Computed values

LaCu(SO$_4$)$_2$ (space group P-3m1) was studied in hybrid DFT (HSE06), where its computed least direct gap equals 4.02 eV and its computed band gap with spin-orbit coupling equals 3.90 eV.

Sc$_5$Co$_4$Pt (space group P4/mmm) was studied in DFT (r2SCAN), where its magnetisation equals 0.091 T and its spin polarisation at Fermi level equals 30 %.

Within DFT (r2SCAN), La2Pt2Sn (space group P4/mbm) (remark: metallic, and in good metals electrons carry most of the heat) is found to have a bulk over shear modulus of 2.86, a longitudinal sound speed of 3.57 km/s, a transverse sound speed of 1.74 km/s, a mean sound speed of 1.96 km/s, a Debye temperature of 200 K and a minimum lattice thermal conductivity of 0.46 W/(m K).

Within r²SCAN+U, K3UGe2O8 (space group P-3m1) is found to have a field gradient Vzz (Ge) of -13.3 ×10²¹ V/m², a field gradient's asymmetry (Ge) of 0.00, a quadrupole coupling size (Ge) of 63.2 MHz and a highest NQR line (Ge) of 10.5 MHz.

NiZnSn (space group P4/nmm) was studied in DFT (r2SCAN), where its mean Bader charge (Ni) equals -0.35 e, its mean Bader charge (Zn) equals 0.14 e and its mean Bader charge (Sn) equals 0.21 e.

Within hybrid DFT (HSE06), Li$_2$MgGeSe$_4$ (space group Pmn2$_1$) is found to have a computed band gap of 2.83 eV.

Within hybrid DFT (HSE06), Bi$_4$CdS$_7$ (space group Cm) is found to have a computed band gap of 1.71 eV.

VMn$_2$Ga$_5$ (space group I4/mmm) was studied in DFT (r2SCAN), where its absorption of a small sphere in water (400 to 700 nm) equals 12 μm²/μm³ and its absorption of a small sphere in water (700 to 1350 nm) equals 4.1 μm²/μm³.

Within r²SCAN+rVV10, Bi$_2$VSe$_4$ (space group C2/m) is found to have a hole mass (along b) of 1.9 m_e, a hole mass (at 12° from [101]) of 2.8 m_e and a hole mass (along [10−1]) of 4.5 m_e.

Within DFT (r2SCAN), Y2CoIr (space group Fm-3m) is found to have a mean Bader basin volume (Y) of 14.6 Å³, a mean Bader basin volume (Co) of 19.9 Å³ and a mean Bader basin volume (Ir) of 29.9 Å³.

Within DFT (r2SCAN), CsLaPdO$_3$ (space group C2/m) is found to have a field gradient Vzz (Cs) of -12.3 ×10²¹ V/m², a field gradient's asymmetry (Cs) of 0.25, a quadrupole coupling size (Cs) of 1.02 MHz, a highest NQR line (Cs) of 0.218 MHz, a field gradient Vzz (La) of 6.18 ×10²¹ V/m² and a field gradient's asymmetry (La) of 0.60.

BaAlGe (space group P63/mmc) was studied in DFT (r2SCAN), where its volume equals 28.4 Å³/atom.